crystal	space group	system	functional	remark	result	experiment
tetragonal Ge2 Ir1 Ni2 Pd1	P4mm, No. 99	-	MACE-MPA-0 (machine-learned potential)	-	C44 25.30 GPa; ν (Hill average) 0.408; polycrystalline longitudinal elastic wave velocity vl 4.491 km s⁻¹; S-wave velocity of the polycrystalline material 1.772 km s⁻¹; θD from elastic constants 250.7 K	-
TiMo3	P4/mmm	-	r2SCAN	-	mean atomic volume 15.6 A^3/atom	-
In3Ga2Al2Sb7	I-4m2	-	r2SCAN	-	ΔHf -0.23 eV per atom	-
orthorhombic niobium carbide	Cmcm, No. 63	-	HSE06	-	lowest optical-branch frequency at the BZ center (negative for an imaginary mode) 203.0 cm-1	-
Lu3NbO7	Cmcm	-	r2SCAN	-	ΔHf -3.56 eV per atom	-
rhombohedral Ga2 N1 P1	R3m, No. 160	-1.5% biaxial strain parallel to (0001)	SevenNet-0 (machine-learned potential)	without LO-TO splitting	highest-frequency Γ mode without LO–TO splitting 486 cm-1	-
trigonal Au7 Pd2	P-31m, No. 162	-	PBEsol	-	mean atomic volume 16.4 A^3/atom	-
LaAgSn	F-43m	-	MS2	-	electronic DOS in a window of about ±0.2 eV centered on the Fermi energy 0.102 states/eV per atom	-
monoclinic Hg1 Pb1 Sn2 Te4	P2/m, No. 10	-	PBEsol	-	computed band gap 0.00 eV	-
cubic F1 Na3 Te1	Pm-3m, No. 221	-	HSE06	-	computed band gap 3.19 eV	-
triclinic Hf1 Se5 Te1 Ti1 Zr1	P1, No. 1	-	r²SCAN+D3(BJ)	-	calculated density 6.119 g/cm³; mean NN distance 2.620 Å; a-axis lattice constant 6.466 Å; lattice constant b 6.468 Å; length of lattice vector c 7.299 Å; avg. NN distance at the Se site (3 neighbors) 2.638 Å	-
orthorhombic Au3 Sb1	Pmmn, No. 59	-	AM05	doubtful: it includes the strain energy of another functional's geometry	ΔHf 0.03 eV per atom	-
Y2CuSn	P4/mmm	-	revTPSS	-	electronic DOS in a window of about ±0.2 eV centered on the Fermi energy 0.903 states/eV per atom; mean magnitude of the group velocity on the Fermi surface 2.825 10⁵ m/s	-
trigonal Cd1 Mg1 S1 Se1	P3m1, No. 156	-0.5% biaxial strain parallel to (0001)	r2SCAN	-	mean atomic volume 25.6 A^3/atom	-
Pt10PbGe	P-1	-	MACE-MPA-0 (machine-learned potential)	-	lowest optical-branch frequency at the BZ center (negative for an imaginary mode) 37.54 cm-1	-
triclinic S1 Te1	P1, No. 1	-1% biaxial strain parallel to (001)	PBEsol	-	strain energy 0.434 meV atom⁻¹; avg. in-plane stress (+ = tension) -0.287 GPa	-
rhombohedral C1 Co1 V2	R3m, No. 160	using the V2IrC cell parameters	LDA	-	net spin moment 0.10 μ_B/atom	-
trigonal Fe3 Ni2 Pt1	P3m1, No. 156	-	EAM (force field)	-	lowest optical-branch frequency at the BZ center (negative for an imaginary mode) 41.74 cm-1	-
MgZn3Se4	R3m	on the lattice of CdZn3Se4	CAM-B3LYP	-	computed band gap 4.89 eV	-
cubic K1 Na1 Te1	F-43m, No. 216	-	PBEsol	-	electron effective mass m* 0.25 mₑ	-
hexagonal WSi2	P6222	+1% uniaxial strain along [1-100]	r2SCAN	-	average strain perpendicular to the loading direction -0.193 %	-
orthorhombic ordered CdS0.25Se0.75	Pmn21, No. 31	under 4.5 GPa pressure	PET-OMAD-S (machine-learned potential)	-	lowest optical-branch frequency at the BZ center (negative for an imaginary mode) 17.81 cm-1	-
MgZn3S2Te2	C2	+1.6% uniaxial strain along [100], other dimensions held	HSE06	-	mean NN distance 2.466 Å; shortest Te–neighbor distance in the first coordination shell 2.645 Å; maximum first-shell bond length around tellurium 2.780 Å	-
tetragonal Cd1 K2 O4 Si1	I-4, No. 82	-	PBEsol	-	lowest optical-branch frequency at the BZ center (negative for an imaginary mode) 60.82 cm-1; ε∞ (isotropic average) 3.030; polarization-averaged long-wavelength refractive index 1.740; optical anisotropy Δn (ne − no) -0.027	-
tetragonal Hg1 Li2 Se4 Si1	I-42m, No. 121	-	PET-OMAD-S (machine-learned potential)	without LO-TO splitting	highest-frequency Γ mode without LO–TO splitting 433 cm-1	-
Ba2MgIn3	Cm	at 1.5 GPa	rev-vdW-DF2	-	electronic DOS in a window of about ±0.2 eV centered on the Fermi energy 0.531 states/eV per atom	-
tetragonal Au1 Pd1 Zr4	P4/mmm, No. 123	-	BEEF-vdW	-	lowest optical-branch frequency at the BZ center (negative for an imaginary mode) 62.93 cm-1	-
SrCaRh4Sn4	Cmmm	+1.5% uniaxial strain along [001]	r2SCAN	-	maximum first-shell bond length around tin 2.941 Å; average strain perpendicular to the loading direction -0.411 %	-
monoclinic silica	C2, No. 5	-2.4% biaxial strain parallel to (010)	HSE06	-	maximum first-shell bond length around silicon 1.612 Å	-
trigonal Al8 As3 P4 Sb1	P3m1, No. 156	-	r²SCAN+SOC	-	mean atomic volume 22.4 A^3/atom	-
monoclinic P1 S1	C2/c, No. 15	under 3 GPa pressure	PET-MAD-S 1.6+D3(BJ) (machine-learned potential)	without LO-TO splitting	highest-frequency Γ mode without LO–TO splitting 466 cm-1	-
cinnabar (mercury sulfide)	P3221, No. 154	-	r²SCAN+D3(BJ)	-	a-axis lattice constant 4.179 Å; length of lattice vector c 9.550 Å; calculated density 8.025 g/cm³; mean NN distance 2.380 Å; shortest S–neighbor distance in the first coordination shell 2.380 Å; maximum first-shell bond length around sulfur 2.380 Å	a = 4.149, c = 9.495 Å (cinnabar, 298 K, X-ray diffraction), density = 8.187 g/cm³ (cinnabar, 298 K, X-ray density)